1. NaCe3GeS7 (space group P63): r2SCAN meta-GGA conduction-band density-of-states effective mass 12 m₀, conduction-band effective DOS at 300 K 1.1e+21 cm⁻³, energy offset of the next same-spin conduction band 0.00 eV, energy separation to the opposite-spin conduction band minimum 0.39 eV, density-of-states mass m<sub>d</sub>* for holes 31 m₀, effective DOS N<sub>v</sub> (T = 300 K) 4.2e+21 cm⁻³
2. RbH2Cl3 (space group C2/c): r2SCAN meta-GGA conduction-band density-of-states effective mass 0.44 m₀, conduction-band effective DOS at 300 K 7.3e+18 cm⁻³, splitting between the lowest and second-lowest conduction bands 1.16 eV, hole effective mass 3.9 m₀, density-of-states mass m<sub>d</sub>* for holes 7.9 m₀, effective DOS N<sub>v</sub> (T = 300 K) 5.6e+20 cm⁻³
3. AcScGeO<sub>5</sub> (space group C2/c, #15): r2SCAN meta-GGA conduction-band density-of-states effective mass 0.45 m₀, conduction-band effective DOS at 300 K 7.5e+18 cm⁻³, splitting between the lowest and second-lowest conduction bands 0.91 eV, hole effective mass 2.2 m₀, density-of-states mass m<sub>d</sub>* for holes 4.9 m₀, effective DOS N<sub>v</sub> (T = 300 K) 2.7e+20 cm⁻³
4. monoclinic C₄H₁₂N₂O₈SeU (space group C2/m, #12): r²SCAN+rVV10 conduction-band density-of-states effective mass 40 m₀, conduction-band effective DOS at 300 K 6.3e+21 cm⁻³, splitting between the lowest and second-lowest conduction bands 0.00 eV, hole effective mass 10 m₀, density-of-states mass m<sub>d</sub>* for holes 7.4 m₀, effective DOS N<sub>v</sub> (T = 300 K) 5.1e+20 cm⁻³
5. NH<sub>4</sub>HPO<sub>3</sub>F (space group P-1, #2): r²SCAN+rVV10 conduction-band density-of-states effective mass 0.52 m₀, conduction-band effective DOS at 300 K 9.4e+18 cm⁻³, splitting between the lowest and second-lowest conduction bands 2.38 eV, hole effective mass 16 m₀, density-of-states mass m<sub>d</sub>* for holes 15 m₀, effective DOS N<sub>v</sub> (T = 300 K) 1.5e+21 cm⁻³
6. C17H12N2O (space group P-1): r²SCAN+rVV10 conduction-band density-of-states effective mass 5.7 m₀, conduction-band effective DOS at 300 K 3.4e+20 cm⁻³, splitting between the lowest and second-lowest conduction bands 0.41 eV, hole effective mass 15 m₀, density-of-states mass m<sub>d</sub>* for holes 8.2 m₀, effective DOS N<sub>v</sub> (T = 300 K) 5.9e+20 cm⁻³
7. Cs<sub>5</sub>AuBr<sub>4</sub> (space group I4/mmm, #139): r²SCAN+rVV10 conduction-band density-of-states effective mass 1.4 m₀, conduction-band effective DOS at 300 K 4.2e+19 cm⁻³, splitting between the lowest and second-lowest conduction bands 0.85 eV, hole effective mass 1.0 m₀, density-of-states mass m<sub>d</sub>* for holes 2.2 m₀, effective DOS N<sub>v</sub> (T = 300 K) 8.3e+19 cm⁻³
8. BaMgZnS<sub>3</sub> (space group Cmcm, #63): r2SCAN meta-GGA conduction-band density-of-states effective mass 0.56 m₀, conduction-band effective DOS at 300 K 1.1e+19 cm⁻³, splitting between the lowest and second-lowest conduction bands 0.32 eV, hole effective mass 0.97 m₀, density-of-states mass m<sub>d</sub>* for holes 1.1 m₀, effective DOS N<sub>v</sub> (T = 300 K) 3e+19 cm⁻³